DFT results

Si-precovered Ru(0001) (11.8 Si per nm²) with adsorbed SiH₃SiH₂, periodic surface cell of 1.02 square nanometres by r2SCAN+rVV10//rev-vdW-DF2 (remark: the same calculation in rev-vdW-DF2 missed its lab check on clean surfaces; the surface itself rearranges; the layer rearranges into a lower form than its reference) → formation energy w.r.t. SiH₄(g) + H₂(g) -1.21 eV
SiCH₃ adsorbed on the Si-terminated (112) surface of tetragonal MoSi₂ by r2SCAN+rVV10//rev-vdW-DF2 (remark: the same calculation in rev-vdW-DF2 missed its lab check; the surface itself rearranges) → E_form (ref. CH₄(g), SiH₄(g), H₂(g)) -0.19 eV
interstitial F in amorphous Ga2O3, at a site where it rests at charge -1 as a fluoride ion, with F bonded to Ga at 1.92 Å, Ga at 1.92 Å, Fermi level at the conduction band minimum, against ½F2 by HSE06 (relaxed in HSE06) (remark: a learned potential made the glass; not checked against measurements; one site in one model) → formation energy in charge state -1 -3.64 eV
CHOH on Pt(111) by RPBE//rev-vdW-DF2 (remark: the same calculation in rev-vdW-DF2 missed its lab check) → E_form (ref. CH₄(g), H₂O(g), H₂(g)) 1.70 eV